Computed values

| compound | system | method | remark | result |
|---|---|---|---|---|
| layered hexagonal AlN doped with 8.33 cat% Yb, held flat | stress-free, one quasi-random Al44Yb4N48 cell | r2SCAN+rVV10 | - | average volume per cation 20.42 Å^3; ratio of the c to the a lattice parameter 1.263 |
| Hf0.5Zr0.5O2, tetragonal, S.G. P42/nmc | clamped to the polar phase's (111) plane at -3% biaxial strain, in its own lowest orientation, one quasi-random Hf16Zr16O64 cell | r2SCAN+rVV10 | the tetragonal cell is distorted, and is tetragonal only on average | average volume per cation 34.77 Å^3; (σ_xx + σ_yy)/2 with z along the plane normal, tensile positive 2.7 GPa |
| Y-substituted GaN in the rocksalt structure (Y cation-site fraction 8.33%) | stress-free, one quasi-random Ga44Y4N48 cell | r2SCAN+rVV10 | - | average volume per cation 19.62 Å^3 |
| oxygen-deficient, strontium-doped ZrO2 in the polar Pca21 structure (compensating vacancies on 3.12% of O sites, dopants on 6.25% of cation sites and filling adjacent cation layers one by one along the c axis) | stress-free, Zr30Sr2O62 cell | r2SCAN+rVV10 | - | average volume per cation 34.42 Å^3; mean polar off-site displacement of the anion sublattice from fluorite 0.285 Å |